Computed values

Compound	Space group	Functional	Electronic density of states near the Fermi level (within about 0.2 eV) [states/eV per atom]
Ta7Mo	No. 65	r²SCAN+rVV10	1.128
Zr2CN	Pnnm	r²SCAN	0.314